Task: estimate the RPBE on PBEsol geometries result for N_i at the pure screw dislocation, b = (1/2)⟨111⟩, in Mo in Im-3m, no. 229 (dislocation with b = 1/2⟨111⟩ lying along ⟨111⟩, defect–image distance 8.1 Å along the line) (remark: the same calculation in r2SCAN missed its lab check in other metals).
Answer: binding energy to the dislocation (positive = attractive) 1.34 eV

Task: estimate the a mean-field microkinetic model on r²SCAN+rVV10//rev-vdW-DF2 (worse than guessing on published processes) result for thermal ALD of Ru on Ru(0001) from Ru(CH2CHCHCH2)(CO)3, then CH3CH2OH (doses: 10 Pa for 2 s then 100 Pa for 10 s, with 5 s purges) (remark: this model missed its lab check; the precursor already loosens a ligand as it lands; the model has no sink for the precursor's carbon, so any that stays limits growth; no growth of Ru, with solid C favoured; that may be false, as this functional puts deposition too far uphill; not yet steady).
Answer: net GPC (Ru, 100 °C) 0.00 atoms/nm²

Task: estimate the optB88-vdW//r²SCAN+rVV10 result for a full inhibitor layer of (dimethylamino)trimethylsilane (bound by SiMe3(NMe2) → SiC5H14N* + ½ H2) on bare TiN(100) surface (1.78 nm² surface unit cell, packing density 2.2 molecules/nm²) (remark: r2SCAN+rVV10 missed its lab check on layers' densities and losses; its electronic state is in doubt; this layer may not form).
Answer: mean ΔE_rxn per molecule -0.93 eV and reaction energy for reinstating the most weakly bound molecule in the layer -0.97 eV

Task: estimate the RPBE result for H at the Mo(001)/TiN(001) coincidence interface (areal solute density 1/0.79 nm⁻², commensurate 8:9 surface cells, θ = 45°, ε(TiN) = -0.7%, -0.7%) (remark: the same calculation in r2SCAN missed its lab check; an idealized interface, with no sites tried inside the TiN).
Answer: change in Griffith work of interfacial separation per solute atom (Rice-Wang, negative if embrittling), solute on the TiN fracture surface 0.37 eV